DFT results

Calculations on In2MoO6 (space group P-31m) with PBEsol yield a compression modulus of 196 GPa.
Calculations on barium hafnium manganese oxide (Ba₂HfMnO₆) (space group No. 123) with SevenNet-l3i5 (machine-learned potential) (remark: not the ground state) yield a compression modulus of 150 GPa.